* Fe12CN2 [C2/c]: DFT-r2SCAN bulk modulus 167 GPa